Q: What does PBEsol give for a Ni2AuZn(100) slab in Pmmn, no. 59 (t_film = 6.4 Å)?
A: The density of states within about 0.2 eV of the Fermi level is 1.253 states/eV per atom.

Task: estimate the SCAN+rVV10 result for Ni2In3 in P-3m1.
Answer: density of states within about 0.4 eV of the Fermi level 0.330 states/eV per atom

Task: estimate the r2SCAN result for Rh4Co5 in I4/mmm, no. 139.
Answer: density of states within about 0.4 eV of the Fermi level 0.988 states/eV per atom, spin polarisation near the Fermi level -45.32 % and largest spin moment on one atom 2.099 μB

Task: estimate the vdW-DF-cx result for the (110) surface of Ag3GeS4 in Pmn21 (10.2 Å film) (remark: doubtful: the gap is so narrow that the bands may be crossed or inverted).
Answer: theoretical smallest direct gap 0.032 eV

Task: estimate the PBEsol result for a CoAuSn6(10-10) slab in R-3, no. 148 (t_film = 9.1 Å).
Answer: mean distance to the nearest neighbour 2.580 Å, distance between the film's outermost nuclei 8.947 Å and shortest distance between two atoms 2.497 Å

Q: What does PBEsol give for Y2ScNiZn2 in P2/m, no. 10?
A: The density of states within about 0.4 eV of the Fermi level is 0.745 states/eV per atom, the shear modulus (Hill average) is 39.03 GPa, the Young's modulus (Hill average) is 100.5 GPa, the energy of mixing from Sc3NiZn2 and Y3NiZn2 in the Cmmm structure is 29.04 meV/atom, the Poisson's ratio (Hill average) is 0.288 and the longitudinal speed of sound in a polycrystal is 4.726 km/s.

Task: estimate the r²SCAN+SOC result for a TaNbW4(10-10) slab in P-3m1, no. 164 (t_film = 11.7 Å) (remark: doubtful).
Answer: density of states within about 0.2 eV of the Fermi level 0.646 states/eV per atom

Q: What does r²SCAN+D3(BJ) give for a S dopant on a Te site (STe) in Hf3Te2 in I4/mmm, no. 139 (doped with 10% sulfur)?
A: The lattice constant a is 3.655 Å, the lattice constant c is 18.16 Å, the mean distance from the doped site to its 5 nearest neighbours is 2.633 Å and the change in volume per atom is -1.713 %.

Task: estimate the PET-OMat-S (machine-learned potential) result for Fe2Ir3 in R-3m, no. 166.
Answer: lowest optical phonon at the zone centre (negative if imaginary) 55.75 cm⁻¹

Task: estimate the PBEsol result for a neutral P-on-Ir antisite in La2RuIrP2O2 in P-4m2 (32-atom cell, from the pure elements).
Answer: formation energy 2.81 eV

Q: What does SevenNet-0 (machine-learned potential) give for Sc3Ti5N8 in R-3m, no. 166?
A: The formation energy is -1.85 eV/atom.

Q: What does HSE06+D3 give for Sr6Te2SeI6 in C2/m, no. 12?
A: The energy of mixing from Sr2TeI2 and Sr2SeI2 in the R-3m structure is 4.874 meV/atom.

Task: estimate the vdW-DF result for BaMgO2 in Pnma, no. 62.
Answer: theoretical band gap 3.48 eV

Q: What does mBEEF give for CsCd2BO3Cl2 in R32, no. 155?
A: The theoretical band gap is 3.05 eV.

Task: estimate the OFR2 result for Ca2Sn2AsP in P4mm, no. 99.
Answer: density of states within about 0.2 eV of the Fermi level 0.241 states/eV per atom

Task: estimate the r2SCAN result for TiAuCuIn in F-43m, no. 216.
Answer: formation energy -0.23 eV/atom